A neutral Mg vacancy in MgRhPdGa in F-43m (32-atom cell) was studied in mBEEF, where its density of electronic states g(E) within roughly 0.4 eV on either side of the Fermi level equals 0.281 states/eV per atom.
The P_N defect in Sc3SnN2 in P63/mmc, No. 194 (substituted fraction x = 1/12) was studied in PBEsol, where its density of electronic states g(E) within roughly 0.4 eV on either side of the Fermi level equals 0.262 states/eV per atom.
Within mBEEF, the (010) surface of ZrMoSi in Pnma (5.2 Å film) is found to have a work function φ of 3.94 eV.
MgNi2IrO6 in R3 was studied in GAM, where its largest on-site spin moment equals 1.304 μB.